With B3LYP-D4/C-PCM, we obtain for the third transition state in the aqueous cleavage of the Si-N bond of Si(NH2)F2-N(SiH3)2 (a cluster model of silicon nitride) by H3PO4 (3 further explicit waters, etchant at 1 mol/L, associative path; at this point: Si-O forms) a Si–N_LG distance (LG: leaving group) of 1.733 Å, an imaginary frequency magnitude of 78 cm^-1, a length of the forming Si–O bond of 2.816 Å and an angle of the bond being formed to the leaving-group bond of 175 deg.
Calculations on the third intermediate in the aqueous cleavage of the Si-N bond of Si(NH2)3-NHSi(CH3)3 (a cluster model of SiCN) by water (3 further explicit waters, in pure water, associative path; at this point: adduct) with B3LYP-D4/C-PCM yield a Si–N_LG distance (LG: leaving group) of 2.033 Å, a new Si–O bond length of 1.610 Å and an angle of the new bond relative to the bond to the leaving group of 93 deg.
With B3LYP-D4/C-PCM, we obtain for the fourth intermediate in the aqueous cleavage of the Si-N bond of Si(NH2)3-NHCH3 (a cluster model of SiCN) by HF with H3O⁺ (3 further explicit waters, etchant at 1 mol/L, its parts already together, associative path; at this point: adduct) a Si–N_LG distance (LG: leaving group) of 1.981 Å.
With B3LYP-D4/C-PCM, we obtain for the fourth intermediate in the aqueous cleavage of the Si-N bond of Si(NH2)2(OH)-NHSiH3 (a cluster model of silicon nitride) by H2SO4 (3 further explicit waters, etchant at 1 mol/L, its parts already together, associative path; at this point: adduct) a Si–N_LG distance (LG: leaving group) of 1.836 Å.
Calculations on the third transition state in the aqueous cleavage of the Si-N bond of Si(NH2)F2-NH2 (a cluster model of silicon nitride) by F⁻ (3 further explicit waters, etchant at 1 mol/L, associative path; at this point: 2 H transfers) with B3LYP-D4/C-PCM yield a Si–N_LG distance (LG: leaving group) of 1.791 Å and an imaginary frequency magnitude of 601 cm^-1.
Calculations on the fourth transition state in the aqueous cleavage of the Si-N bond of Si(NHSiH3)(NH2)2-NH2 (a cluster model of silicon nitride) by HF with H3O⁺ (3 further explicit waters, etchant at 1 mol/L, its parts already together, associative path; at this point: Si-F forms) with B3LYP-D4/C-PCM yield a Si–N_LG distance (LG: leaving group) of 1.948 Å, an imaginary frequency magnitude of 121 cm^-1, a length of the forming Si–F bond of 2.559 Å and an angle of the bond being formed to the leaving-group bond of 90 deg.
Calculations on the third transition state in the aqueous cleavage of the Si-N bond of Si(OH)3-NH2 (a cluster model of silicon nitride) by NH2O⁻ (3 further explicit waters, etchant at 1 mol/L, associative path; at this point: H transfer) with B3LYP-D4/C-PCM yield a Si–N_LG distance (LG: leaving group) of 2.025 Å and an imaginary frequency magnitude of 718 cm^-1.
With B3LYP-D4/C-PCM, we obtain for the second transition state in the aqueous cleavage of the Si-N bond of Si(OH)3-NH2 (a cluster model of silicon nitride) by H3PO4 (1 further explicit water, etchant at 1 mol/L, associative path; at this point: Si-N breaks and H transfer) a Si–N_LG distance (LG: leaving group) of 3.018 Å and an imaginary frequency magnitude of 138 cm^-1.